| Compound | Symmetry | Method | Remark | ΔE_f [eV per atom] |
|---|---|---|---|---|
| C4Ca3Ir | #12 | HSE06 | - | -0.20 |
| Al5Rh3 | #99 | WC | doubtful: it includes the strain energy of another functional's geometry | -0.50 |
| HgMgZnS2Se | Pm | PBEsol | - | -0.75 |
| GeNi2S4 | #121 | r2SCAN+rVV10 | doubtful: a missing or small moment may come from starting with too little spin, or none | -0.40 |